First-principles data

According to DFT (PBEsol), Fe3Co4Ga in P4/mmm has a density of states N(E) averaged over approximately EF ± 0.2 eV of 0.611 states/eV per atom, a spin polarization around the Fermi energy of -41.01 % and a largest atomic spin magnetic moment of 2.720 μB.
According to WC, Au1 Y4 Zn1 in P4/mmm has a density of states N(E) averaged over approximately EF ± 0.2 eV of 1.446 states/eV per atom.
At the hybrid DFT (HSE06) level, TiZrVTe6 in Cm (+0.8% biaxial strain in the (001) plane) shows a density of states N(E) averaged over approximately EF ± 0.2 eV of 0.186 states/eV per atom, a spin polarization around the Fermi energy of 8.30 % and a largest atomic spin magnetic moment of 1.981 μB.
According to rVV10, Nb2 Pd1 Se6 in C2/m ((100) biaxial strain, ε∥ = -1.5%, ε⊥ = 0) has a density of states N(E) averaged over approximately EF ± 0.2 eV of 0.212 states/eV per atom, an energy difference ΔE with respect to the unstrained lattice of 4.328 meV atom⁻¹ and a mean biaxial stress (tension positive) of -2.042 GPa.
According to DFT (PBEsol), Cu1 Ni1 Rh6 in C2/m has a density of states N(E) averaged over approximately EF ± 0.2 eV of 1.308 states/eV per atom, a spin polarization around the Fermi energy of -4.75 % and a largest atomic spin magnetic moment of 0.486 μB.
According to HSE03, Ag2 Al1 Y1 in Fm-3m has a density of states N(E) averaged over approximately EF ± 0.2 eV of 0.311 states/eV per atom and a ⟨vF⟩ of 7.876 10⁵ m/s.
At the DFT (r2SCAN) level, K2BaIrO5 in Immm (at 2 GPa) shows a density of states N(E) averaged over approximately EF ± 0.2 eV of 0.644 states/eV per atom.
According to hybrid DFT (HSE06), Ni1 Pd2 Sn1 in P4/mmm (remark: doubtful: the average over energy may be far from the value at the Fermi level itself, and can even change the other way) has a density of states N(E) averaged over approximately EF ± 0.2 eV of 0.339 states/eV per atom.
According to hybrid DFT (HSE06), AgAu6In2 in C2/m has a density of states N(E) averaged over approximately EF ± 0.2 eV of 0.244 states/eV per atom.
According to MVS, Mo5 Nb1 Ta4 in P4/mmm has a density of states N(E) averaged over approximately EF ± 0.2 eV of 0.694 states/eV per atom.
According to r2SCAN-L, Co1 S2 Ti6 in P-62m ([0001], [1-100] shear strain component = +5.4%) has a density of states N(E) averaged over approximately EF ± 0.2 eV of 0.672 states/eV per atom.
At the DFT (PBEsol) level, Al3 Ru2 in I4/mmm ((001) in-plane biaxial strain of -0.5%) shows a density of states N(E) averaged over approximately EF ± 0.2 eV of 0.274 states/eV per atom, an energy difference ΔE with respect to the unstrained lattice of 0.846 meV atom⁻¹ and a mean biaxial stress (tension positive) of -1.898 GPa.
At the DFT (PBEsol) level, C2 Hf3 Zr1 in Pm shows a density of states N(E) averaged over approximately EF ± 0.2 eV of 0.518 states/eV per atom.
According to hybrid DFT (HSE06), B4 Nb3 in Immm ((100) in-plane biaxial strain of +2%) (remark: doubtful: the k-mesh, or the interpolation on it, may be too coarse) has a density of states N(E) averaged over approximately EF ± 0.2 eV of 0.265 states/eV per atom.
At the DFT (PBEsol) level, Ag2 Au1 Ga4 in C2/m shows a density of states N(E) averaged over approximately EF ± 0.2 eV of 0.314 states/eV per atom, a G_Hill of 14.41 GPa, a Young's modulus (Voigt–Reuss–Hill average) of 40.18 GPa, a Poisson's ratio from the Hill-averaged bulk and shear moduli of 0.395, a longitudinal acoustic velocity (polycrystalline average) of 2.986 km/s and a polycrystalline shear wave velocity of 1.247 km/s.
At the rev-vdW-DF2 level, Ge1 Ni1 S2 in P4/nmm shows a density of states N(E) averaged over approximately EF ± 0.2 eV of 0.273 states/eV per atom.
According to HSE12, Ge4 Lu3 Sc1 in Cm ((010) biaxial strain, ε∥ = +2%, ε⊥ = 0) (remark: doubtful: the average over energy may be far from the value at the Fermi level itself, and can even change the other way) has a density of states N(E) averaged over approximately EF ± 0.2 eV of 0.344 states/eV per atom.
At the HSEsol level, Al5 Sr2 Zn3 in P-4m2 (remark: doubtful) shows a density of states N(E) averaged over approximately EF ± 0.2 eV of 0.307 states/eV per atom.
At the r2SCAN+SOC level, Ta2N in P-31m (+1.2% uniaxial strain along [1-100]) shows a density of states N(E) averaged over approximately EF ± 0.2 eV of 0.334 states/eV per atom, an energy difference ΔE with respect to the unstrained lattice of 2.070 meV atom⁻¹ and a tension-positive uniaxial stress of 4.329 GPa.
At the DFT (r2SCAN) level, NbC in P-6m2 (-1.6% uniaxial strain along [0001]) shows a density of states N(E) averaged over approximately EF ± 0.2 eV of 0.779 states/eV per atom, a ⟨vF⟩ of 3.684 10⁵ m/s, an energy difference ΔE with respect to the unstrained lattice of 6.042 meV atom⁻¹ and a tension-positive uniaxial stress of -10.71 GPa.
According to DFT (r2SCAN), Lu1 Mn2 Sn2 in I4/mmm ((100) in-plane biaxial strain of -4.5%) (remark: not the ground state) has a density of states N(E) averaged over approximately EF ± 0.2 eV of 0.686 states/eV per atom and a largest atomic spin magnetic moment of 3.503 μB.
According to r2SCAN+SOC, Co1 Sn1 in Pm-3m (keeping the CoAl lattice) has a density of states N(E) averaged over approximately EF ± 0.2 eV of 0.778 states/eV per atom and a maximum on-site orbital magnetic moment (absolute value) of 0.016 μB.
At the vdW-DF-cx level, FeMn2Si2 in Immm shows a density of states N(E) averaged over approximately EF ± 0.2 eV of 0.638 states/eV per atom, a spin polarization around the Fermi energy of -25.84 % and a largest atomic spin magnetic moment of 2.577 μB.
According to hybrid DFT (HSE06), C2 Ge1 Si7 in Imm2 ([010], [001] shear strain component = +2.25%) has a density of states N(E) averaged over approximately EF ± 0.2 eV of 0.043 states/eV per atom, an energy difference ΔE with respect to the unstrained lattice of 2.758 meV atom⁻¹ and a τ_shear of 2.506 GPa.
According to DFT (PBEsol), Nb2PbC in P63/mmc (on the lattice of Nb2GaC) has a density of states N(E) averaged over approximately EF ± 0.2 eV of 0.405 states/eV per atom.
At the DFT (r2SCAN) level, B4 Nb3 Ta1 in Pm-3m (under uniaxial strain of +1.6% in the [110] direction, other dimensions fixed) shows a density of states N(E) averaged over approximately EF ± 0.2 eV of 0.214 states/eV per atom, an energy difference ΔE with respect to the unstrained lattice of 4.242 meV atom⁻¹ and a tension-positive uniaxial stress of 6.831 GPa.
According to DFT (PBEsol), MnFe4Al3 in P4/mmm (+2% uniaxial strain along [001]) (remark: doubtful: the run may have ended in a false, metastable or unconverged electronic or spin state) has a density of states N(E) averaged over approximately EF ± 0.2 eV of 1.096 states/eV per atom, a spin polarization around the Fermi energy of 18.23 %, a magnetocrystalline anisotropy per atom (positive favours an easy axis over an easy plane) of 0.008 meV atom⁻¹, a magnetocrystalline anisotropy energy density (positive for an easy axis) of 0.110 MJ/m³ and an orbital moment m_orb of the most strongly magnetic element of 0.016 μB.
At the SCAN level, B4 Ta1 W3 in Amm2 ((100) in-plane biaxial strain of +3%) shows a density of states N(E) averaged over approximately EF ± 0.2 eV of 0.331 states/eV per atom.
According to SCAN+rVV10, C1 Ge2 Si5 in Pmm2 has a density of states N(E) averaged over approximately EF ± 0.2 eV of 0.034 states/eV per atom.
At the DFT (PBEsol) level, Hg2 S2 Se1 Zn1 in I4mm shows a density of states N(E) averaged over approximately EF ± 0.2 eV of 0.343 states/eV per atom.
At the DFT (PBEsol) level, Al1 Ga1 in R-3m shows a density of states N(E) averaged over approximately EF ± 0.2 eV of 0.402 states/eV per atom, a ⟨vF⟩ of 14.22 10⁵ m/s and a total energy with respect to the Amm2 structure of -31.31 meV atom⁻¹.
At the HSE12s level, Al4 Co2 Rh1 Ru1 in I4/mmm shows a density of states N(E) averaged over approximately EF ± 0.2 eV of 0.140 states/eV per atom, a G_Hill of 149.2 GPa, a Young's modulus (Voigt–Reuss–Hill average) of 363.3 GPa, an elastic stiffness constant C11 of 411.2 GPa, an elastic stiffness constant C12 of 112.5 GPa and an elastic stiffness constant C13 of 116.8 GPa.